Simulation summary

1. Na2S(111)/InP(111)B heterointerface, lattice match 2: r2SCAN+rVV10 with HSE06 band edges valence-band edge of the film above that of the substrate -1.76 eV, conduction-band edge of the film above that of the substrate 0.444 eV
2. Tb(0001) on top of Zn2SnO4(101) [spinel (111)]: r2SCAN+rVV10 (remark: this method failed a lab check: work of separation) work of separation per unit area 2.95 J m-2
3. Cd(0001)/rock salt-structured MgO(110): r2SCAN+rVV10 with HSE06 band edges n-type Schottky barrier 2.95 eV
4. PbS(110) on top of CuGaS2(110): r2SCAN+rVV10 work of separation per unit area 0.629 J m-2, minimum distance across the interface d_min 2.30 Å, interface dipole potential -1.28 eV
5. NiSi(001) on top of monoclinic MoO2(10-1): r2SCAN+rVV10 work of separation per unit area 2.37 J m-2, minimum distance across the interface d_min 1.66 Å, contact potential difference V_CPD -0.207 eV
6. Bi(0001)/lithium niobate-structured LiNbO3(11−20): r2SCAN+rVV10 interlayer distance at the interface 2.45 Å
7. La2Zr2O7(110) on top of CuAlS2(110): r2SCAN+rVV10 work of separation per unit area 0.937 J m-2, minimum distance across the interface d_min 1.75 Å, interface dipole potential -1.36 eV
8. Sr(0001) on a Sc4C3(110) substrate: r2SCAN+rVV10 with HSE06 band edges (remark: this method failed a lab check: a barrier's change between two metals on one substrate) n-type Schottky barrier 0.600 eV, p-type Schottky barrier 0.369 eV